When a (010)-oriented surface of ordered In0.6Al0.4P (Cm, #8) (6.1 Å thick film) is calculated with HSEsol (remark: doubtful: it includes the strain energy of another functional's geometry), the γ_surf is 0.9 J m⁻².

When a (11-20)-oriented surface of NaAg2TlSe2 (P-3m1, #164) (8.9 Å thick film) is calculated with WC (remark: doubtful: it includes the strain energy of another functional's geometry), the γ_surf is 0.4 J m⁻².